{"formula": "isolated slab with 12 metal-atom layers built from bulk ferroelectric Pca21 Hf0.5Zr0.5O2 in the (011) orientation", "case": "polarization along the c axis, alternating Hf/Zr layers, bare surfaces", "xc": "r2SCAN on r2SCAN+rVV10 geometries", "remark": "not checked against measurements; it may have no barrier to the lower form; only metastable", "vacuum level offset ΔE_vac (positive polar face minus negative polar face) [eV]": -2.99}
{"formula": "a free-standing (011) film of 6 cation layers cut from polar orthorhombic (Pca21) ZrO2", "case": "polar axis c, with 3 H2O taken up on each face and 1 × (H⁺ taken off on the positive face and H⁺ added on the negative face) per 38 Å² cell", "xc": "PBEsol on r2SCAN+rVV10 geometries", "remark": "not checked against measurements; some molecules are loosely bound and turn easily; sensitive to the arrangement of H", "vacuum level offset ΔE_vac (positive polar face minus negative polar face) [eV]": -0.78}
{"formula": "substrate-free film of 6 cation layers cut parallel to (0001) from a wurtzite-type ZnO crystal (P63mc)", "case": "OH⁻/H⁺ adsorbed on the positive/negative polar surface, 2 of each per 2×2 supercell of area 36 Å²", "xc": "r2SCAN on r2SCAN+rVV10 geometries", "remark": "not checked against measurements; sensitive to the arrangement of H", "vacuum level offset ΔE_vac (positive polar face minus negative polar face) [eV]": -0.53}
{"formula": "substrate-free film of 7 cation layers cut parallel to (0001) from a wurtzite-type GaN crystal (P63mc)", "case": "OH⁻/H⁺ adsorbed on the positive/negative polar surface, 3 of each per 2×2 supercell of area 35 Å²", "xc": "PBEsol on r2SCAN+rVV10 geometries", "remark": "not checked against measurements; sensitive to the arrangement of H", "vacuum level offset ΔE_vac (positive polar face minus negative polar face) [eV]": 0.94}